{"formula": "VZrHfS6", "sg": "P312, no. 149", "xc": "PBEsol+SOC", "density of states within about 0.2 eV of the Fermi level [states/eV per atom]": 0.513, "largest spin moment on one atom [μB]": 1.027, "largest orbital moment on one atom, in size [μB]": 0.020}